formula & case & theory & remark & result \\
\hline
chlorine-passivated Si(100)-2×1 surface with one chlorine atom on each dimer atom & etch step Cl2(g) → Cl (on a further Si) + Cl (on a further Si), with the surface's Si-Si parted (the first reaction of Cl2 near the C-Si back bond of (*Si)2CCl2; once the site has reacted with 1 Cl2; C in place of the reacting Si atom), 1.18 nm² cell & RPBE//r²SCAN+rVV10 & not checked against measurements; includes the strain of a crowded layer & adsorption energy before reaction (negative if bound) 0.12 eV; reaction energy (from the separated reactants to the product) 0.01 eV \\
H:Si$_{0.5}$Ge$_{0.5}$(100)-2×1 (two H per dimer, one on each atom) & reaction Si-H* + SiH(NMe2)3 → Si-SiH(NMe2)2* + HNMe2 (ligand exchange on a hydrogen-ended surface), 1.22 nm² cell & rev-vdW-DF2//r²SCAN+rVV10 & not checked against measurements; one random arrangement of the alloy & adsorption energy before reaction (negative if bound) -0.55 eV; reaction energy (from the separated reactants to the separated products) 0.08 eV; reaction energy (from the separated reactants to the adsorbed products, before desorption) 0.27 eV \\
α-cristobalite SiO$_2$(101) with single silanols (one OH per surface Si) at 4.9 per nm² & reaction O-MoCl4* + N2H4 → O-MoCl3(NHNH2)* + HCl (co-reactant's ligand exchange; following O-H* + MoCl5 → O-MoCl4* + HCl; the grafted Mo is bonded to one O of the surface), 1.63 nm² cell & RPBE//r²SCAN+rVV10 & not checked against measurements & adsorption energy before reaction (negative if bound) -0.78 eV; reaction energy (from the separated reactants to the separated products) -0.36 eV; reaction energy (from the separated reactants to the separated products, at the best site found) -0.42 eV; reaction energy (from the separated reactants to the adsorbed products, before desorption) 0.00 eV; desorption energy of the gaseous product -0.36 eV \\